At the DFT (PBEsol) level, a suspended (110)-oriented film, 2.99 nm in thickness, of cubic cobalt aluminide (space group Pm-3m, cubic) (15 atomic layers, 300 K, current along [001]) (remark: not checked against measurements) shows a G_ball/W of 20.2 G₀/nm, a ballistic conductance per unit cross-sectional area of 0.521 ×10¹⁵ S/m², a (G_bal/A)/(G_bal/A)_bulk of 1.07 and a conductivity relative to bulk at the same constant relaxation time of 0.865.
At the DFT (PBEsol) level, the Au_n cluster (n = 6) adsorbed on a 1T-phase HfS2 monolayer (unreacted with the surface) (remark: the same calculation in r2SCAN+rVV10 missed its lab check; the flat form isn't level) shows an energy of the heaped or upright form less the flat-lying form of -0.11 eV.
According to CCSD(T)//ωB97X-D3(BJ), the gas-phase ion-pair process e⁻ + RhCl(NH2) → RhCl⁺ + NH2⁻ + e⁻ (remark: not checked against measurements; a ground state's spin is unsure) has a minimum energy thermochemically required for the reaction at 0 K of 10.79 eV.
According to RPBE//rev-vdW-DF2, an adlayer of OH on Si-terminated PtSi(011) (axes b < a < c) (1.58 nm² cell) (remark: not checked against measurements; the surface itself rearranges; may be far too high, as forms that rebuild the surface were set aside) has a mean energy of formation per adsorbate from H2O(g) and H2(g) at 6.3 per nm² of -1.00 eV and a mean energy of formation per adsorbate from H2O(g) and H2(g) at 11.4 per nm² of -0.54 eV.